Sb<sub>3</sub>Se<sub>4</sub> (R-3m), sheet, 1 layer by DFT-LDA => DOS within ~0.2 eV of E<sub>F</sub> 0.374 states/eV per atom
Ga<sub>3</sub>Sc<sub>9</sub>O<sub>2</sub> (P-3m1), neutral Sc monovacancy (13-fold site), 28-atom cell, from the pure elements by MACE-MPA-0 (machine-learned potential) => defect formation energy 0.99 eV
Pt<sub>2</sub>Ru<sub>5</sub>(010) surface (Immm), 9.5 Å film by r²SCAN => work function Φ 5.06 eV
AlV<sub>4</sub>Se<sub>8</sub>(001) surface (F-43m), 5.0 Å film by HSE (remark: doubtful: the cells may be in different spin or electronic states, so their differences needn't come from the stated change) => electron affinity χ 4.91 eV
Sn<sub>3</sub>TiS<sub>6</sub>Se<sub>2</sub> (C2), I on the Se site, 1 in 4 by HSE => substitution energy E<sub>sub</sub> 0.12 eV
In<sub>4</sub>Mg<sub>9</sub> (I4/m), neutral In monovacancy, 39-atom cell by v2-sregTM => DOS within ~0.4 eV of E<sub>F</sub> 0.406 states/eV per atom
PdRh<sub>5</sub>Y<sub>6</sub> (Cmmm) by GGA-PBEsol => DOS within ~0.4 eV of E<sub>F</sub> 0.497 states/eV per atom, VRH shear modulus G 35.21 GPa, polycrystalline Young's modulus (Hill) 96.04 GPa, Poisson's ratio from the Hill-averaged bulk and shear moduli 0.364, polycrystalline longitudinal elastic wave velocity v<sub>l</sub> 4.491 km s⁻¹, isotropic aggregate V<sub>S</sub> 2.077 km s⁻¹
HfTaSn2S8 (C2/m), germanium-on-tin substitution, 1-in-4 replacement by rVV10 => DOS within ~0.4 eV of E<sub>F</sub> 0.264 states/eV per atom
K<sub>2</sub>Sb<sub>2</sub>SeTe<sub>3</sub> (P1), neutral H interstitial, 32-atom cell, from the pure elements by MS1 (remark: doubtful: it includes the strain energy of another functional's geometry) => defect formation energy 0.98 eV
WMo2SSe5 (Cm), sheet, 2 layers by HSE06+D3 => average distance from each atom to its closest neighbor 2.469 angstrom, thickness between the outermost atoms 9.960 angstrom, mean interlayer d-spacing 6.585 angstrom
CoFeLa<sub>2</sub>CGe<sub>2</sub>(010) surface (Cm), 8.0 Å film by HSE => theoretical electronic band gap 0.00 eV
Cr2Pt6B, (111) film, about 14 Å thick (on the ordered crystal's own axes), with W for the outermost Cr by GGA-PBEsol => average distance from each atom to its closest neighbor 2.236 angstrom, thickness between the outermost atoms 11.91 angstrom, minimum distance d<sub>min</sub> from a substitution site to any atom in the rest of the slab 2.664 angstrom
alpha-Al<sub>8</sub>Cr<sub>5</sub>, Si on the Al site (next to 9 Al and 3 Cr), 1 in 16 by DFT-LDA => DOS within ~0.4 eV of E<sub>F</sub> 0.938 states/eV per atom, spin polarization near the Fermi level -5.37 %, total spin moment m<sub>s</sub> of the cell 8.052 μB, highest spin magnetic moment among all atomic sites 1.331 μB
Cu<sub>2</sub>BaO<sub>2</sub> (I4<sub>1</sub>/amd), Rh on the Cu site, 1 in 12 by DFT-LDA (remark: doubtful: it includes the strain energy of another functional's geometry) => substitution energy E<sub>sub</sub> 1.93 eV
Ag2O3 (Fdd2), (110) surface, 12.1 Å film by r²SCAN => surface formation energy 1.59 J/m2
ZnSr<sub>4</sub>Ba (P4/mmm), In on the Zn site, 1 in 4 by r²SCAN => lattice constant a 4.087 angstrom, c lattice constant 17.52 angstrom, average distance from the dopant site to its 8 nearest neighbors 3.467 angstrom, relative change in volume per atom 1.446 %
Ir<sub>2</sub>HfSc(100) surface (I4/mmm), 4.4 Å film by optB88-vdW => DOS within ~0.2 eV of E<sub>F</sub> 0.620 states/eV per atom
PbCd3S4 (Cm) by optB86b-vdW (remark: doubtful: it includes the strain energy of another functional's geometry) => ΔE<sub>f</sub> -0.62 eV/atom
ZrWGe (Pnma), neutral Ge vacancy, 24-atom cell by MS1 => DOS within ~0.4 eV of E<sub>F</sub> 0.462 states/eV per atom
Sn<sub>2</sub>MgSb<sub>2</sub>(100) surface (Cmc2<sub>1</sub>), 7.1 Å film by DFT-LDA (remark: doubtful: it includes the strain energy of another functional's geometry) => surface formation energy 0.59 J/m2
Ge<sub>3</sub>N<sub>4</sub> (I4<sub>1</sub>/amd), Au on the Ge site (6-fold site), 1 in 12 by r²SCAN (remark: doubtful) => substitution energy E<sub>sub</sub> 4.78 eV
In<sub>7</sub>Ag<sub>4</sub>Au (Amm2), neutral Au self-interstitial, 24-atom cell, from the pure elements by GGA-PBEsol => defect formation energy -0.22 eV
TaAu<sub>3</sub>Se<sub>4</sub> (P-43m), neutral Ta monovacancy, 32-atom cell, from the pure elements by HSE (remark: doubtful: it includes the strain energy of another functional's geometry) => defect formation energy 6.35 eV
SnAu<sub>2</sub>BaS<sub>4</sub>(010) surface (I222), 11.5 Å film by r²SCAN => surface formation energy 0.15 J/m2
BeOsSi (I4mm) by TPSS (remark: doubtful: it includes the strain energy of another functional's geometry) => ΔE<sub>f</sub> -0.52 eV/atom
WSi4C5 (R3m), P substituting for C (site 1 of 5), 20% P by GGA-PBEsol (remark: doubtful: the average over energy may be far from the value at the Fermi level itself, and can even change the other way) => DOS within ~0.4 eV of E<sub>F</sub> 0.183 states/eV per atom
Zr<sub>3</sub>S<sub>2</sub>Te<sub>4</sub> (P3m1) by HSE06+D3(BJ) => bulk modulus K 39 GPa
AlPdPt<sub>2</sub> (P4/mbm), neutral Pd monovacancy, 32-atom cell, from the pure elements by HSE (remark: doubtful: it includes the strain energy of another functional's geometry) => defect formation energy 1.74 eV
Nb<sub>2</sub>SrBa<sub>3</sub>O<sub>9</sub> (P-3m1), Cs on the Ba site (12-fold site), 1 in 9 by HSE => theoretical widest band gap in the vicinity of the Fermi level 3.854 eV, total spin moment m<sub>s</sub> of the cell 1 μB, highest spin magnetic moment among all atomic sites 0.157 μB
Co8Mn3AlGa4 (Pm-3m) by HSEsol (remark: doubtful: it includes the strain energy of another functional's geometry) => alloy formation enthalpy from the Fm-3m parent compounds Co<sub>2</sub>MnGa and Co<sub>2</sub>AlGa -6.622 meV atom⁻¹
Hf5SnSb2 (C2/c), Ge substituting for Sn, 1 in 4 by HSE => DOS within ~0.4 eV of E<sub>F</sub> 0.522 states/eV per atom
In<sub>2</sub>Pd<sub>3</sub>La (P6<sub>3</sub>/mmc), Cd on the In site, 25% Cd by r²SCAN+SOC => DOS within ~0.4 eV of E<sub>F</sub> 0.492 states/eV per atom